{"compound": "clean (111) surface of iridium", "system": "intact adsorbed HBr, adsorption density 0.98 nm⁻²", "method": "r²SCAN on r²SCAN+rVV10 geometries", "remark": "at best metastable, as a reacted form is lower", "surface work function in the presence of the adsorbate [eV]": 4.91}
{"compound": "clean (0001) surface of ruthenium", "system": "adsorbed product of the step SiH3(NiPr2) → SiH3* + NiPr2*, adsorption density 0.99 nm⁻²", "method": "r²SCAN on r²SCAN+rVV10 geometries", "remark": "the product may have lower forms", "surface work function in the presence of the adsorbate [eV]": 3.84}
{"compound": "clean (110) surface of molybdenum", "system": "intact adsorbed HCl, adsorption density 0.89 nm⁻²", "method": "r²SCAN on r²SCAN+rVV10 geometries", "remark": "at best metastable, as a reacted form is lower", "surface work function in the presence of the adsorbate [eV]": 4.22}
{"compound": "bare, unpassivated (110) RuAl", "system": "intact adsorbed C2H4, adsorption density 1.00 nm⁻²", "method": "r²SCAN on r²SCAN+rVV10 geometries", "surface work function in the presence of the adsorbate [eV]": 4.40}
{"compound": "bare TiN(100)", "system": "intact adsorbed MoO2Cl2, coverage 0.86 per nm²", "method": "r²SCAN on r²SCAN+rVV10 geometries", "surface work function in the presence of the adsorbate [eV]": 4.08}